AlB2As2Sb (P3m1) by PBEsol -> volume 18.1 A^3/atom
2H-BaNiO3 (P63/mmc) by HSE06 -> calculated direct band gap 3.261 eV